Calculated properties

* MgO, manganese atom occupying a magnesium lattice site (MnMg), charge +2, spin 3/2, about Oh symmetry, nucleus: Mg with 6 O at 2.06 to 2.13 Å, 3.0 Å from the atom with the most spin, mean of 12 alike: DD-PBE0 on HSE06 geometries ²⁵Mg NQCC -2.03 MHz, local spin population from Voronoi analysis 0.002 electrons